Computed values

[r2SCAN+rVV10] (111)-oriented silicon in which every top surface atom carries one H atom, etch step (*Si)3Si• + HCl(g) → (*Si)3SiCl + H(g) (the dangling bond taking Cl from HCl), 1.15 nm² cell (remark: its k-points omit Γ, so the gap may be too wide): lowest unoccupied level of the slab (after the step, with any gaseous product gone, relative to vacuum) = -3.83 eV
[r2SCAN+rVV10] hydrogen-passivated Si0.5Ge0.5(100)-2×1 surface with a single H bonded to every dimer atom, etch step (*Ge)2(*SiH)GeH + NF2(g) → (*Ge)2(*SiH)Ge• + NHF2(g) (NF2• taking H), 1.22 nm² cell (remark: its k-points omit Γ, so the gap may be too wide; one random arrangement of the alloy): lowest unoccupied level of the slab (after the step, with any gaseous product gone, relative to vacuum) = -4.09 eV
[HSE06-D3(BJ)//r2SCAN+rVV10] (111)-oriented germanium in which every top surface atom carries one H atom, etch step (*Ge)3GeH + HCl(g) → (*Ge)3GeCl + H2(g) (HCl replacing H), 1.25 nm² cell (remark: its k-points omit Γ, so the gap may be too wide): lowest unoccupied level of the slab (after the step, with any gaseous product gone, relative to vacuum) = -3.36 eV
[HSE06-D3(BJ)//r2SCAN+rVV10] a-SiO2 (4.1 F/nm²), etch step (*O)SiF3 + HF(g) → *OH + SiF4(g) (HF breaking the last Si-O back bond; once the site has reacted with 1 HF), at the Si that starts bonded to F at 1.56, F at 1.57, F at 1.57 and O at 1.61 Å, whose 1.61 Å bond breaks, 1.45 nm² cell (remark: one edge is a state of the slab's back; one patch of a glass that a learned potential made; one site of one small amorphous model; the surface is metastable, as it has a lower form): lowest unoccupied level of the slab (after the step, with any gaseous product gone, relative to vacuum) = -2.34 eV
[r2SCAN+rVV10] 4H-SiC(000-1) with all other surface sites terminated by H, reaction SiH2Cl* + H* → SiH2* + HCl(g) (elimination from an adsorbed fragment; the group's Cl leaves with the other site's H, and its Si atom bonds to that site) at two neighbouring top atoms (C-SiH2Cl and C-H), 0.98 nm² cell (remark: its k-points omit Γ, so the gap may be too wide): lowest unoccupied level of the slab (after the step, with any gaseous product gone, relative to vacuum) = -1.33 eV
[HSE06-D3(BJ)//r2SCAN+rVV10] NH2/H-terminated AlN(10-10) (one NH2 per surface Al, one H per surface N), reaction N-AlMe2* + H → N-AlMe(CH2)* + H2 (hydrogen abstraction by a radical; following N-H* + AlMe3 → N-AlMe2* + CH4; the grafted Al is bonded to one N and one NH2 of the surface), 0.93 nm² cell: lowest unoccupied level of the slab (after the step, with any gaseous product gone, relative to vacuum) = -2.21 eV
[HSE06-D3(BJ)//r2SCAN+rVV10] β-Si3N4(0001) slab covered with 6.0 Cl/nm² and 6.0 NH/nm², etch step (*N)2(*NH)SiCl + H2O(g) → (*N)2(*NH)Si(OH) + HCl(g) (H2O replacing Cl), 1.50 nm² cell (remark: one edge is a state of the slab's back): lowest unoccupied level of the slab (after the step, with any gaseous product gone, relative to vacuum) = -2.02 eV